First-principles data

Compound	System	Theory	Remark	Shortest Ga–O bond length [Å]	max. Ga-O bond distance [Å]	Bond length between surface Ga and adsorbate C [Å]
bare amorphous InGaZnO4	surface Ga atom (bonded to 3 O, and to C of the adsorbate; 1.8 Å below the adsorbate-free surface's top heavy atom) beside intact adsorbed CO, coverage 0.86 per nm²	r2SCAN+rVV10	one small patch, and a learned potential made the glass; a bond of the surface opens	1.84	1.93	2.03